Simulation summary

| Formula | System | Functional | Remark | Result |
|---|---|---|---|---|
| amorphous In-Ga-Zn oxide (In:Ga:Zn = 1:3:2) | O atom (bonded to 1 In and 2 Zn; 3.25 Å from the defect) at interstitial H (charge -1; as H on metal; nearest metals Ga at 1.8 Å, In at 2.1 Å, Ga at 2.5 Å, Zn at 2.6 Å and Ga at 2.6 Å) | LAK on r2SCAN geometries | such values missed their lab check; a learned potential made the glass; usually not the lowest form at this charge | C_Q(¹⁷O) 4.31 MHz |
| amorphous ternary oxide containing gallium and zinc in a mole ratio of 2 to 1 | O atom (bonded to 3 Ga; to 3 Ga and 1 Zn without the defect; 2.67 Å from the defect) at an O vacancy (charge +2; the missing O was bonded to 3 Ga; nearest metals Ga at 2.1 Å, Ga at 2.1 Å, Ga at 2.6 Å, Ga at 2.8 Å and Zn at 2.9 Å) | DFT (r2SCAN) | such values missed their lab check; a learned potential made the glass | C_Q(¹⁷O) 6.29 MHz; asymmetry parameter of the nuclear quadrupole interaction 0.28 |
| In-Ga-Zn oxide (amorphous, 3:2:1 metal atomic ratio) | O atom (bonded to 2 In and 1 Ga; 2.31 Å from the defect) at interstitial H (charge -1; as a hydroxyl; nearest metals Ga at 2.6 Å, Ga at 2.6 Å, In at 2.6 Å, Ga at 2.6 Å and In at 2.7 Å) | LAK on r2SCAN geometries | such values missed their lab check; a learned potential made the glass; it may ionize in a larger cell; metals trap two of the electrons, and in HSE06 such forms are almost never as stable as charge +1 | C_Q(¹⁷O) 4.61 MHz |
| In-Ga-Zn oxide (amorphous, 1:4:1 metal atomic ratio) | O atom (bonded to 3 Ga at 1.83 to 1.96 Å), melt-quench model no. 8, without defects | HSE06 on r2SCAN geometries | such values missed their lab check; a learned potential made the glass | C_Q(¹⁷O) 4.84 MHz |
| amorphous ternary oxide containing indium and zinc in a mole ratio of 2 to 1 | O atom (bonded to 4 In; 4.00 Å from the defect) at an O vacancy holding one H (charge +1; as H on metal; the missing O was bonded to 3 In and 1 Zn; nearest metals In at 2.3 Å, In at 2.4 Å, In at 2.4 Å, Zn at 2.7 Å and In at 2.9 Å) | DFT (r2SCAN) | such values missed their lab check; a learned potential made the glass; the structure isn't a minimum in HSE06; includes a lasting rearrangement of the glass | C_Q(¹⁷O) -3.58 MHz; asymmetry parameter of the nuclear quadrupole interaction 0.81 |
| In-Ga-Zn oxide (amorphous, 3:1:1 metal atomic ratio) | O atom (bonded to 3 In and 1 Zn; 3.72 Å from the defect) at interstitial H (charge +1; as a hydroxyl; nearest metals In at 2.4 Å, Zn at 2.6 Å, In at 2.6 Å, In at 2.9 Å and Ga at 3.0 Å) | HSE06 on r2SCAN geometries | such values missed their lab check; a learned potential made the glass | C_Q(¹⁷O) -1.96 MHz |
| amorphous ternary oxide containing indium and zinc in a mole ratio of 1 to 3 | O atom (bonded to 4 Zn; to 1 In and 3 Zn without the defect; 3.90 Å from the defect) at interstitial H (charge -1; as a hydroxyl; nearest metals Zn at 2.3 Å, Zn at 2.4 Å, Zn at 2.4 Å, In at 2.7 Å and Zn at 2.8 Å) | LAK on r2SCAN geometries | such values missed their lab check; a learned potential made the glass; it may ionize in a larger cell; metals trap two of the electrons, and in HSE06 such forms are almost never as stable as charge +1; includes a lasting rearrangement of the glass | C_Q(¹⁷O) -1.24 MHz |
| In-Ga-Zn oxide (amorphous, 4:1:1 metal atomic ratio) | O atom (neighbours Ga at 1.82 Å (which has 4 O), In at 2.08 Å (5 O), In at 2.11 Å (4 O); 2.57 Å from the defect) at an O vacancy (charge 0; the missing O was bonded to 2 In and 1 Ga; nearest metals In at 1.3 Å, In at 1.9 Å, Ga at 2.6 Å, Zn at 3.1 Å and In at 3.9 Å) | HSE06 on r2SCAN geometries | such values missed their lab check; a learned potential made the glass | C_Q(¹⁷O) 6.06 MHz; asymmetry parameter of the nuclear quadrupole interaction 0.23 |